DFT results

ScAl2BN4 (Pm) was studied in SCAN+rVV10 (remark: doubtful: the cell and its end members may not have kept one structure), where its alloy formation enthalpy from the Pm parent compounds ScAl3N4 and ScB3N4 equals 165.8 meV per atom.